Pd$_{3}$Au$_{3}$Cu$_{3}$In$_{2}$Sn (P$\bar{1}$) / DFT (LDA) (remark: doubtful: it includes the strain energy of another functional's geometry) / energy of mixing from PdAuCuIn and PdAuCuSn in the Pmmm structure: -0.563 meV/atom